Relaxed structures from a DFT study of a free-standing 0.2 nm thick (112) film of Pt2Si (I4/mmm); 1 atomic layer

They can include metastable forms, forms that only their symmetry keeps from distorting, and reference structures, such as a clean host or a free molecule. Many lattices were held, and may come from another functional.

A film (2 Pt and 1 Si atoms), relaxed in PBEsol:
3
Lattice="4.0832 0 0 0 5.5815 0 0 0 15" pbc="T T F"
Pt 2.078 4.177 7.41
Pt 2.082 1.387 7.509
Si 0.037 5.574 7.456

A film (2 Pt and 1 Si atoms), relaxed in r2SCAN:
3
Lattice="4.0832 0 0 0 5.5815 0 0 0 15" pbc="T T F"
Si 0 0 7.5
Pt 2.042 1.395 7.5
Pt 2.042 4.186 7.5
